Computed values

| Formula | Space group | Case | Theory | Unrelaxed formation energy [eV] | Change of net moment [μB] |
|---|---|---|---|---|---|
| Zn2Ba2F9 | Pnma | neutral Zn vacancy (VZn), Zn-rich growth conditions, 4c site at fractional coordinates (0.08, 0.25, 0.74) | DFT (r2SCAN) | 9.75 | 0.0 |